We ran r2SCAN on K3Ca2RuO6 (space group C2/m) (at 300 K) and found that its phonon frequency below which 50% of the heat is carried is 69 cm⁻¹ and its phonon frequency below which 90% of the heat is carried is 216 cm⁻¹. We ran r2SCAN+U on GdMnGe2O7 (space group Cmme) (at 300 K) and found that its phonon frequency below which 50% of the heat is carried is 65 cm⁻¹ and its phonon frequency below which 90% of the heat is carried is 211 cm⁻¹. We ran r2SCAN on Sc3IrO6 (space group R-3) (at 300 K) and found that its phonon frequency below which 50% of the heat is carried is 72 cm⁻¹ and its phonon frequency below which 90% of the heat is carried is 198 cm⁻¹. We ran r2SCAN on La2MgO2Se2 (space group P-4m2) (at 600 K) and found that its phonon frequency below which 50% of the heat is carried is 73 cm⁻¹ and its phonon frequency below which 90% of the heat is carried is 345 cm⁻¹. We ran r2SCAN on ZrF4 (space group P-1) (at 300 K) and found that its phonon frequency below which 50% of the heat is carried is 65 cm⁻¹ and its phonon frequency below which 90% of the heat is carried is 256 cm⁻¹. When rock-salt CaTe (space group Fm-3m) (at 300 K) is calculated with r2SCAN+rVV10, the phonon frequency below which 50% of the heat is carried is 51 cm⁻¹ and the phonon frequency below which 90% of the heat is carried is 92 cm⁻¹. We ran r2SCAN on Ca2NBr (space group R-3m) (at 600 K) and found that its phonon frequency below which 50% of the heat is carried is 84 cm⁻¹ and its phonon frequency below which 90% of the heat is carried is 235 cm⁻¹. We ran r2SCAN on AuIrS2 (space group R-3m) (at 600 K) and found that its phonon frequency below which 50% of the heat is carried is 68 cm⁻¹ and its phonon frequency below which 90% of the heat is carried is 139 cm⁻¹.